Crystal & Case & Method & Remark & Result \\
\hline
decomposition of surface-bound H$_2$O$_2$ to surface-bound OOH and H on Rh(111) with 6.0 coadsorbed Cl atoms per nm² & 1.01 nm² cell & r2SCAN+rVV10//rev-vdW-DF2 & not checked against measurements; an adsorbed state may be short-lived; the slab's lower magnetic state isn't used & reaction energy with each species adsorbed separately 0.39 eV \\
reaction NO* → N* + O* on Si/Ti-terminated C54-TiSi2(131) (axes a < b < c) & - & optB88-vdW//rev-vdW-DF2 & not checked against measurements & reaction energy with each species adsorbed separately -3.24 eV \\
dissociation of adsorbed Al(CH$_3$O)Cl into Al(CH$_3$O)* and Cl* on Al-terminated ZrAl$_3$(110) (D0₂₃ structure) & - & rev-vdW-DF2 & this method puts whole depositions too far uphill & reaction energy with each species adsorbed separately 0.49 eV \\
the reaction CH3OH* + Cl* → CH3O* + HCl* on Ru(0001) precovered with 5.9 Cl per nm² & 1.02 nm² cell & rev-vdW-DF2 & not checked against measurements & reaction energy with each species adsorbed separately 1.03 eV \\
cleavage of cyclo[CH$_2$CH$_2$CH$_2$CH$_2$CH$_2$]* to cyclo[CH$_2$CH$_2$CH$_2$CH$_2$CH]* + H* on HfSi(210), Si termination, with axis lengths b < c < a & - & optB88-vdW//rev-vdW-DF2 & not checked against measurements & reaction energy with each species adsorbed separately 0.57 eV \\
the reaction SiFI2* → SiI2* + F* on Mo/Si-terminated tetragonal MoSi2(110) & - & optB88-vdW//rev-vdW-DF2 & not checked against measurements & reaction energy with each species adsorbed separately 0.69 eV \\
the reaction RuF5* → RuF4* + F* on Al/Ru-terminated RuAl(110) & - & optB88-vdW//rev-vdW-DF2 & this method puts whole depositions too far uphill & reaction energy with each species adsorbed separately -1.07 eV \\
(0001) surface of titanium carrying 0.8 Br per nm² on the terrace & etch step *Ti + *Br → TiBr(g) (the Ti is an adatom, and takes Br from the terrace), 1.19 nm² cell & RPBE//r2SCAN+rVV10 & not checked against measurements; its electronic state is in doubt; r2SCAN+rVV10's magnetism here may be an artefact; the open-shell product is less sure & reaction energy including product desorption 3.99 eV; ΔE$_{des}$ of the gaseous product 3.99 eV \\
the reaction NiCl2* → NiCl* + Cl* on Ni-terminated δ-Ni2Si(100) (axes b < a < c) precovered with 3.8 N(CH3)2 per nm² & 1.05 nm² cell & optB88-vdW//rev-vdW-DF2 & this method puts whole depositions too far uphill; the surface itself rearranges; the layer rearranges into a higher form than its reference, and a lower one may exist & reaction energy with each species adsorbed separately -0.24 eV \\
SiH$_3$SiHSiH$_2$(a) → SiH$_2$SiH(a) + SiH$_3$(a), CoSi$_2$(110), Co/Si termination & - & rev-vdW-DF2 & not checked against measurements & reaction energy with each species adsorbed separately -0.97 eV \\
*HfF$_2$ → *HfF + *F on the Hf/N-terminated HfN(100) facet & - & rev-vdW-DF2 & this method puts whole depositions too far uphill & reaction energy with each species adsorbed separately 1.03 eV \\
reaction of adsorbed SiF with adsorbed H to form adsorbed HF and adsorbed Si on iridium (100) & - & optB88-vdW//rev-vdW-DF2 & not checked against measurements & reaction energy with each species adsorbed separately 2.15 eV \\
elementary step Al(CH$_3$)$_2$ClI* → Al(CH$_3$)ClI* + CH$_3$* over Al/Cu-terminated η2-CuAl(001) with lattice axes ordered b < c < a & - & r2SCAN+rVV10//rev-vdW-DF2 & this method puts whole depositions too far uphill & reaction energy with each species adsorbed separately -0.58 eV \\
a-SiCN:H with 21 at.% H (modeled as Si$_{46}$N$_{32}$C$_{26}$H$_{28}$) & reaction Si-C + H2 → Si-H + H-C of one molecule with one Si-C bond, at one 1.96 Å bond picked as typical, with the attacked Si bonded to 3 N and 1 C, and the leaving C to 4 Si at angles of 111°, 122° and 127° to the bond & r2SCAN on r2SCAN+rVV10 geometries & the same calculation in r2SCAN+rVV10 missed its lab check on reaction energies; the glass is a bond-switching model; this glass's gap and easiest reactions may be those of defects & net reaction energy E$_{rxn}$ (reference: molecule in vacuum and empty glass matrix, negative values favorable) 1.12 eV \\
bare hexagonal La2O3(0001) & etch step ClF3(g) → ClF2 (on 3 La) + F (on 3 La), with the surface's La-O, La-O, La-O and O-O formed, and La-O parted (ClF3 breaking its Cl-F bond), 1.20 nm² cell & rev-vdW-DF2//r2SCAN+rVV10 & not checked against measurements; other bonds change too & reaction energy from separated reactants to product -4.11 eV \\
PtF$_6$* dissociation to PtF$_5$* + F* at the (111) surface of platinum & - & r2SCAN+rVV10//rev-vdW-DF2 & this method puts whole depositions too far uphill & reaction energy with each species adsorbed separately -0.34 eV \\
reaction Al(CH3CH(CH2)CH3)3Cl* + NiCl* → Al(CH3CH(CH2)CH3)2Cl* + Ni(CH3CH(CH2)CH3)Cl* on Al-terminated NiAl(100) & - & optB88-vdW//rev-vdW-DF2 & this method puts whole depositions too far uphill & reaction energy with each species adsorbed separately -0.80 eV \\
amorphous Al$_2$O$_3$ slab carrying 7.2 F atoms per nm² of surface & etch step HBr(g) → Br (on 1 Al) + H (on 1 O), with the surface's O-Al and O-Al parted (HBr splitting its H-Br bond, starting over Al and O), 1.11 nm² cell & HSE06-D3(BJ)//r2SCAN+rVV10 & not checked against measurements; a surface atom is also pulled from its site; one patch of a glass that a learned potential made; the surface is metastable, as it has a lower form & reaction energy from separated reactants to product -1.18 eV \\
elementary step SiH$_3$CH$_3$* ⟶ CH$_3$* + SiH$_3$* on Mo$_3$Si(110) (Si termination) precovered with 3.7 PF$_3$/nm² & 1.35 nm² cell & rev-vdW-DF2 & not checked against measurements; the layer rearranges into a higher form than its reference, and a lower one may exist & reaction energy with each species adsorbed separately 0.35 eV \\
low-density SiO$_2$ glass & reaction Si-O + NH3 → Si-NH2 + H-O of one molecule with one Si-O bond, lowest found in a search over such bonds & r2SCAN+rVV10 & this method missed its lab check on reaction energies; the glass is a bond-switching model & net reaction energy E$_{rxn}$ (reference: molecule in vacuum and empty glass matrix, negative values favorable) -0.17 eV \\
decomposition of SiH$_4$* to SiH$_3$* + H* over silicon-terminated tetragonal WSi$_2$(112) with preadsorbed tungsten (18.5 atoms/nm²) & 1.24 nm² cell & r2SCAN+rVV10//rev-vdW-DF2 & not checked against measurements; an adsorbed state may be short-lived; it may split as it lands; the layer is metastable & reaction energy with each species adsorbed separately -1.26 eV \\
non-crystalline SiC hydrogenated to 42 at.% H (cell formula Si$_{40}$C$_{44}$H$_{60}$) & reaction Si-CH3 + H2S → Si-SH + CH4 of one molecule with one Si-CH3 bond, lowest found in a search over such bonds & PBE0-D3(BJ) on r2SCAN+rVV10 geometries & the same calculation in r2SCAN+rVV10 missed its lab check on reaction energies; the glass is a bond-switching model & energy of reaction (referenced to the free gas and pristine glass, with the byproduct desorbed to the gas phase, negative when favorable) -1.01 eV \\
*H$_2$O → *OH + *H on (CH$_3$)$_3$CN*-precovered Mo(110), 2.9 (CH$_3$)$_3$CN* nm⁻² & 1.75 nm² cell & r2SCAN+rVV10//rev-vdW-DF2 & not checked against measurements & reaction energy with each species adsorbed separately -1.78 eV \\
fivefold site on the (01-12) surface of GaF$_3$ & ligand transfer F* + SOCl2 → Cl* + SOFCl, which hands Cl to a top Ga atom (originally bonded to 5 F), 2.01 nm² cell & rev-vdW-DF2//r2SCAN+rVV10 & not checked against measurements; the ligand ends on another atom & reaction energy from the deepest bound state found to the separated products 1.01 eV \\
β-Si3N4(0001) with 6.0 F and 6.0 NH per nm² & etch step (*N)2SiF2 + H2O(g) → (*N)SiF2(OH) + *NH (H2O breaking the Si-N back bond; once the site has reacted with 1 HF; the site also has a dative bond to *NH2), 1.50 nm² cell & rev-vdW-DF2//r2SCAN+rVV10 & not checked against measurements; other bonds change too & reaction energy from separated reactants to product -1.06 eV; reaction energy from separated reactants to product at the most favorable site found -1.22 eV \\
hydroxylated (-111) surface of monoclinic HfO$_2$, bearing 2.3 terminal and 2.3 bridging OH groups per square nanometre & reaction O-Hf(NMe2)3* + OH → O-Hf(NMe2)2(OH)* + NMe2 (ligand's substitution by a radical; following O-H* + Hf(NMe2)4 → O-Hf(NMe2)3* + HNMe2; the grafted Hf is bonded to two O of the surface), 1.31 nm² cell & ωB97M-V//r2SCAN+rVV10 & not checked against measurements & net reaction energy including product desorption, from separated reactants to separated products -1.74 eV \\
reaction Ta((CH3)3CN)(N(CH3)2)2* → Ta((CH3)3CN)(N(CH3)2)* + N(CH3)2* on N-terminated ε-TaN(10-11) & - & rev-vdW-DF2 & this method puts whole depositions too far uphill & reaction energy with each species adsorbed separately -0.06 eV \\
the reaction cyclo[CH(Si)CHCHCHCH]* → (Cp)* + Si* on Ni/Si-terminated NiSi(010) (axes b < a < c) & - & rev-vdW-DF2 & not checked against measurements & reaction energy with each species adsorbed separately -0.33 eV \\
otherwise clean Ge(001)-2×1, strained by +1.5% in its plane & reaction PH2* → PH* + H* (decomposition of an adsorbed fragment; the group's H moves to a surface Ge atom that is two bonds from its site, and its P atom bonds to a surface Ge atom that is two bonds from its site) at the two atoms of one dimer (Ge-PH2 and Ge-H), 2.64 nm² cell & RPBE//r2SCAN+rVV10 & not checked against measurements; a state with two lone dangling bonds may have a lower, spin-polarized form & reaction energy (negative = exothermic) 0.74 eV \\
the reaction COOH* → CO2* + H* on Al-terminated Ni2Al3(10-11) & - & rev-vdW-DF2 & not checked against measurements & reaction energy with each species adsorbed separately -0.83 eV \\
reaction Si$_2$H$_6$* + Cl* -> SiH$_3$SiH$_2$* + HCl* on silicon-terminated NiSi$_2$(111) precovered with 8.7 Cl/nm² & 1.15 nm² cell & optB88-vdW//rev-vdW-DF2 & not checked against measurements; the surface itself rearranges; the layer rearranges into a higher form than its reference, and a lower one may exist & reaction energy with each species adsorbed separately 0.69 eV \\
Ti(C$_6$H$_6$)$_2$(a) → Ti(C$_6$H$_6$)(a) + C$_6$H$_6$(a), Ti$_5$Si$_3$(0001), Si/Ti termination & - & rev-vdW-DF2 & this method puts whole depositions too far uphill; the program warned about an electronic state & reaction energy with each species adsorbed separately -1.55 eV \\